Computed values

Task: estimate the r²SCAN result for interstitial H next to interstitial O in HfO2 (Pca21) (charge -3, C1 symmetry, atom: the defect's H, with 3 Hf and 3 O as neighbours).
Answer: on-site force constant (stiffest axis, with all other atoms held) 10.5 eV/Å², on-site force constant (middle axis, with all other atoms held) 6.05 eV/Å², on-site force constant (softest axis, with all other atoms held) 3.40 eV/Å² and harmonic zero-point energy with H less that with D 70 meV